Computed values

| Crystal | System | Theory | Remark | BE(Cu 2p3/2) relative to the Fermi edge with single-line experimental calibration [eV] | ΔBE(Cu 2p3/2) vs. the substrate peak [eV] |
|---|---|---|---|---|---|
| uncovered (100) face of copper | surface Cu atom (bonded to 8 Cu, and to O of the adsorbate; 0.1 Å above the adsorbate-free surface's top heavy atom; one of 2 alike) beside intact adsorbed acetylacetone (enol), adsorbed at a surface density of 0.99 × 10¹⁴ per cm² | RPBE ΔSCF on r²SCAN+rVV10 geometries | its lab check passed, but had no case like this | 932.37 | -0.44 |